Simulation summary

| Formula | Case | Method | Remark | Transition level above valence band of orthorhombic HfO2 (+2/+1) [eV] | Transition level above valence band of orthorhombic HfO2 (+1/0) [eV] |
|---|---|---|---|---|---|
| O vacancy near the interface of orthorhombic HfO2(100) on amorphous SiO2 | 0.3 Å deep in the o-phase HfO2, relative to interface 1 | HSE06 | one site in one model; a metastable level; includes a wider rearrangement of the stack; this method missed its lab check | 4.78 | 2.86 |